Simulation summary

| formula | symmetry | case | experiment | method | surface energy per unit area [J/m²] |
|---|---|---|---|---|---|
| diamond cubic Si(211) | - | - | Si (Fd-3m): surface energy 1.23 J/m² ({111} implied) | DFT (r2SCAN) | 1.66 |
| PdPtCu | C2/m | (100) surface | - | DFT (r2SCAN) | 1.62 |
| defect chalcopyrite HgGa2S4(211) | - | - | - | r²SCAN+rVV10 | 0.69 |
| Nb3S4(11-20) | P63/m | - | - | DFT (PBE) | 0.85 |
| CrB-type HfPt(001) | - | - | - | DFT (PBE) | 1.95 |
| SrSc4TiRu4(001) | P4/nmm | - | - | DFT (r2SCAN) | 0.36 |
| La2As(112) | I4/mmm | - | - | DFT (PBE) | 0.73 |
| Ra2Pd2CuTl | Cm | (10-1) surface | - | DFT (r2SCAN) | 0.35 |